Computed values

DyPt2In [P63/mmc], (10-16) surface; r2SCAN; E_vac − EF: 3.59 eV
LaRu4B4(100) surface [P42/n, tetragonal]; r2SCAN; E_vac − EF: 3.24 eV
YIrCd2(010) surface [Cmcm, orthorhombic]; r2SCAN; E_vac − EF: 3.24 eV
BaGa4(100) surface [I4/mmm, tetragonal]; r²SCAN+rVV10; E_vac − EF: 3.58 eV
Ti7Ta8WC16(03-2) surface [P-1, triclinic]; r2SCAN; E_vac − EF: 3.62 eV
YSc2Mg2(100) surface [Cmcm, orthorhombic]; PBEsol; E_vac − EF: 3.20 eV
TaNi2Ru(111) surface [P4/mmm, tetragonal]; r2SCAN; E_vac − EF: 4.95 eV
Sr2Ag2Al(211) surface [Immm, orthorhombic]; r2SCAN; E_vac − EF: 2.98 eV
MnGa2(210) surface [P-1, triclinic]; r2SCAN; E_vac − EF: 4.28 eV
Sr3Sn5(110) surface [Cmcm, orthorhombic]; r2SCAN; E_vac − EF: 3.23 eV
D019 WIr3(10-13) surface; r2SCAN; E_vac − EF: 4.93 eV
Y2Co3Al9(010) surface [Cmcm, orthorhombic], ISPIN = 1; r2SCAN; E_vac − EF: 3.35 eV
TiTaMo [C2/m], (001) surface; r2SCAN; E_vac − EF: 3.60 eV
Ni2Ga2Ge(02-21) surface [P-3m1, trigonal], ISPIN = 1; PBEsol; E_vac − EF: 4.50 eV
Ba2GaN [Pnma], (210) surface; r2SCAN; E_vac − EF: 2.18 eV
Ho3AlC3(210) surface [Pmma, orthorhombic]; r²SCAN+D4; E_vac − EF: 2.94 eV
Ni4Pt5(11-3) surface [C2/m, monoclinic]; r²SCAN+rVV10; E_vac − EF: 5.27 eV
CrTiN2(10-17) surface [R-3m, rhombohedral]; r²SCAN+rVV10; E_vac − EF: 3.62 eV
LaNi2In2(110) surface [I4/mmm, tetragonal], ISPIN = 1; r²SCAN+rVV10; E_vac − EF: 3.95 eV
WGe2 (tungsten digermanide) [I4/mmm, tetragonal], (001) slab; r2SCAN; E_vac − EF: 4.58 eV
Mn2CoGe(010) surface [Imm2, orthorhombic]; r2SCAN; E_vac − EF: 4.49 eV
SrMgSn(112) surface [Pnma, orthorhombic]; r2SCAN; E_vac − EF: 3.37 eV
Li2Ag6Al(111) surface [P42/mnm, tetragonal]; r2SCAN; E_vac − EF: 3.49 eV
Y3Mg2Pd3 [Cmcm], (130) surface; r2SCAN; E_vac − EF: 3.55 eV
Mg3Nb6O11 [P-3m1], (0001) surface; PBEsol; E_vac − EF: 3.29 eV
Zr7N8(1-12) surface [P-1, triclinic]; r2SCAN; E_vac − EF: 2.30 eV
BaPt2Ga3(120) surface [Cmcm, orthorhombic]; r2SCAN; E_vac − EF: 3.11 eV
Co (cobalt metal) [Im-3m, cubic], (110) slab; r2SCAN; E_vac − EF: 4.91 eV [observed: Co (P63/mmc): work function = 4.8 eV (approximate value)]
Ti2V2C3(101) surface [C2/m, monoclinic]; PBEsol; E_vac − EF: 4.12 eV
Tb2RhAl4Si2(001) surface [I4/mmm, tetragonal]; r2SCAN; E_vac − EF: 2.61 eV
fluorite-type PtSn2(331) surface; LDA; E_vac − EF: 4.57 eV
HfTiC2(10-14) surface [R-3m, rhombohedral]; PBEsol; E_vac − EF: 4.40 eV